At the r²SCAN molecular dynamics level, the recoil ejection of SiHF from the surface of Si0.5Ge0.5(100)-(2×1), with one H on each dimer atom, then modified (added HF: 3.3 per nm²) (kick along the outward normal to the group SiHF as a whole, which has 2 Si-Ge bonds to the surface and whose Si lies 3.13 Å below the highest atom, 1.22 nm² cell at 0 K, one trajectory after a recoil of 5.479 eV) shows a surface-normal KE of SiHF at 212.54 fs of 0.17 eV, a surface-normal KE of SiHF at 275.54 fs of 0.15 eV and a surface-normal KE of SiHF at 340.04 fs of 0.14 eV.